Calculated properties

According to r2SCAN, hexagonal Th7Pt3 [No. 186] has a mean Bader basin volume (Th) of 27.8 Å³ and a mean Bader basin volume (Pt) of 29.6 Å³.
At the r²SCAN+rVV10 level, trigonal palladium thiophosphate (Pd3P2S8) [No. 164] shows an electrons per atom (filled shells, Pd 4d) of 8.9, a band centre from the valence band top (filled shells, Pd 4d) of -2.25 eV, an electrons per atom (filled shells, P 3p) of 2.8, an electrons per atom (filled shells, S 3p) of 4.4 and a band centre from the valence band top (filled shells, S 3p) of -3.05 eV.
At the r2SCAN level, monoclinic Sr8Pd2Au [No. 12] shows a states at Fermi level with spin-orbit coupling of 0.65 per eV per atom.
At the r2SCAN level, cubic CrCoRuAl [No. 216] shows a volume of 12.4 Å³ per atom.
At the r2SCAN level, tetragonal Cu2ZnMnS4 [No. 121] shows a permittivity at 633 nm (ε1) of 2.2 and a permittivity at 633 nm (ε2) of 0.58.
At the r2SCAN level, trigonal Ti6N [No. 162] shows an electrons per atom (filled shells, Ti 3d) of 2.8, a band centre from the Fermi level (filled shells, Ti 3d) of -1.30 eV, an electrons per atom (filled shells, N 2p) of 4.2 and a band centre from the Fermi level (filled shells, N 2p) of -5.23 eV.
At the r²SCAN+U level, Ca2FePdO6 [P21/c] shows a volume of 11.2 Å³ per atom.
At the r²SCAN shifted to the HSE06 gap level, Ba3Al3N5 [P-1] shows a refractive index at 589 nm (at 43° from b) of 2.33, a refractive index at 589 nm (at 46° from a) of 2.40 and a refractive index at 589 nm (at 33° from c) of 2.51.
According to r2SCAN, hexagonal Mg4RhPtGe2 [No. 187] has a resistivity times mean free path along worst axis of 406 ×10⁻¹⁶ Ω m².
According to r2SCAN, trigonal AgNbWO6 [No. 163] has a distance to the next valence band of 0.14 eV.
At the r²SCAN+U level, tetragonal Ag2FeF6 [No. 136] shows a mean Bader basin volume (Ag) of 17.4 Å³, a mean Bader basin volume (Fe) of 7.2 Å³ and a mean Bader basin volume (F) of 14.2 Å³.
According to r2SCAN, orthorhombic V6CrRu [No. 65] has a shear modulus of 44.8 GPa, a Young's modulus of 126 GPa, a Poisson ratio of 0.41, a density of 7.38 g/cm³, a hydrostatic bulk modulus of 225 GPa and a universal anisotropy index of 3.1.
According to r2SCAN, beta-aluminum titanate [No. 63] has a distance to the next valence band of 0.26 eV.
At the r2SCAN level, orthorhombic Hf2RhPd5 [No. 55] shows an interband ε2 (3 eV) of 28 and an interband ε2 (5 eV) of 9.0.
At the r2SCAN level, monoclinic Ni8GeAs2 [No. 12] shows a quadrupole coupling size (As) of 26.0 MHz and a highest NQR line (As) of 14.4 MHz.
At the HSE06 level, Ba3CaSi2 [Ibam] shows a theoretical band gap of 0.34 eV.
According to r2SCAN, tetragonal Hf2AlGe4 [No. 115] has a plasma frequency of 3.88 eV, a rms Fermi velocity of 6.12 ×10⁵ m/s, a resistivity times mean free path of 24.1 ×10⁻¹⁶ Ω m², a lowest plasma frequency of 2.25 eV, a highest plasma frequency of 4.47 eV and a resistivity times mean free path along best axis of 18.4 ×10⁻¹⁶ Ω m².
According to r2SCAN, trigonal LiEuGaF6 [No. 163] has a volume of 13.3 Å³ per atom.
According to r2SCAN, orthorhombic Y2GaAlGe [No. 59] has a colour CIELAB (L*) of 75, a colour CIELAB (a*) of 0.00, a colour CIELAB (b*) of 8 and a colour CIELAB (C*) of 8.
According to r2SCAN, tetragonal Nb2WFe5B2 [No. 127] has a field gradient Vzz (Nb) of 3.05 ×10²¹ V/m², a field gradient's asymmetry (Nb) of 0.41, a quadrupole coupling size (Nb) of 23.6 MHz, a highest NQR line (Nb) of 3.87 MHz, a field gradient Vzz (W) of -13.4 ×10²¹ V/m² and a field gradient's asymmetry (W) of 0.20.
According to r2SCAN, tetragonal MgZrPd4Zn2 [No. 123] has a volume of 15.5 Å³ per atom.
According to r2SCAN, HfNi4Ga3 [P4/mmm] has a formation energy of -0.43 eV per atom.
At the r2SCAN level, tetragonal Ba2NiPt3Sb4 [No. 115] shows a colour CIELAB (L*) of 72, a colour CIELAB (a*) of 4, a colour CIELAB (b*) of 6 and a colour CIELAB (C*) of 7.
According to r²SCAN+U, Mn(VO)2(PO4)2 [P21/c] has a gap slope with pressure of -24.5 meV/GPa, a theoretical gap slope with log volume of 2.22 eV, a theoretical least direct gap slope with log volume of 2.30 eV, a log moment slope with log volume of 0.11 and a hydrostatic bulk modulus of 90.5 GPa.